Simulation summary

Within r2SCAN, CsBa2PuO6 [P21/c] is found to have an average electron effective mass of 17.00 m_0.
KNiAu3(CN)6 [P312] was studied in r2SCAN, where its K 3p PDOS per atom integrated over occupied states equals 6.0, its mean energy of the filled potassium 3p states measured from the valence band edge equals -12.64 eV, its Ni 3d PDOS per atom integrated over occupied states equals 8.2, its mean energy of the filled nickel 3d states measured from the valence band edge equals -2.01 eV, its Au 5d PDOS per atom integrated over occupied states equals 9.5 and its mean energy of the filled gold 5d states measured from the valence band edge equals -2.80 eV.
CuPtAsS2 [Cmc21] was studied in HSE06 + SOC, where its largest eigenvalue of the hole effective mass tensor equals 0.83 m_0, its mdh* equals 0.54 m_0 and its valence-band effective DOS at 300 K equals 9.9e+18 per cm³.
Within r2SCAN, Ca2Ga [Pnma] is found to have a calcium 3d density of states at the Fermi energy per eV per calcium atom of 0.47, a gallium 4s density of states at the Fermi energy per eV per gallium atom of 0.006 and a gallium 4p density of states at the Fermi energy per eV per gallium atom of 1.18.
Within r2SCAN, CaFe2Ni3 [P6/mmm] is found to have a bulk modulus K of 129 GPa.
SrAg3Mn4O12 [Im-3] was studied in r2SCAN+U, where its volume scaling exponent of the magnetic moment equals 0.96 and its bulk modulus (K) equals 170 GPa.
NbZn3Al3 [R-3m] was studied in r2SCAN, where its R at λ = 450 nm equals 45 %, its R at λ = 550 nm equals 41 %, its R at λ = 633 nm equals 40 % and its R at λ = 650 nm equals 39 %.
Within r2SCAN, the 121Sb nuclear gamma resonance (NGR) spectrum of Ba2MgPd4Sb3 [P-4m2] is found to have an average isomer shift relative to InSb of 1.20 mm/s.
CoAs2O6 [P-31m] was studied in r2SCAN+U, where its E above hull equals 0.0 meV atom⁻¹ and its crystal density equals 5.66 g/cm³.
Within r2SCAN, V3Rh2Ir3 [Immm] is found to have a volume scaling exponent of the magnetic moment of 6.35 and a bulk modulus (K) of 283 GPa.
CsAcMnSe3 [Cmcm] was studied in r2SCAN+rVV10, where its electron m* (∥ c) equals 1.3 m_0, its electron effective mass me* along the a direction equals 7.2 m_0 and its me*[010] equals 18 m_0.
La2MnGe4 [Amm2] was studied in r2SCAN, where its mean atomic volume equals 22.9 Å³ per atom.